We ran DD-RSH-CAM on Na$_{7}$O$_{6}$Ta [R3, no. 146] and found that its calculated band gap is 6.33 eV.
When Cu$_{2}$LaP$_{2}$ [P-3m1, no. 164] is calculated with SCAN+rVV10, the volume is 18.1 Å³/atom.
When SrMgCd2Zn2 [P-3m1] is calculated with DFT (LDA), the density of states within about 0.2 eV of the Fermi level is 0.454 states/eV per atom.
We ran DFT-HSE06 on Ag$_{2}$S$_{2}$SiTe [Imm2, no. 44] and found that its calculated band gap is 1.69 eV.
We ran DFT-PBEsol on Cu$_{5}$Sn [R32, no. 155] and found that its calculated band gap is 0.00 eV. When Cu5Sn (phase not stated) is measured, the band gap is 0 eV (metallic, no gap).
We ran vdW-DF-cx on Pt7Ni2 [P-31m] (at 7.5 GPa) and found that its density of states within about 0.2 eV of the Fermi level is 1.607 states/eV per atom, its spin polarisation near the Fermi level is -38.06 % and its largest spin moment on one atom is 0.825 μB.
We ran r2SCAN+rVV10 on HgSiPH [P3m1] and found that its electron effective mass is 0.22 m_e.
We ran HISS on CaPt$_{2}$SnTi [I-4m2, no. 119] (on the lattice of CaTiPt2Al) and found that its lowest optical phonon at the zone centre (negative if imaginary) is 83.41 cm⁻¹.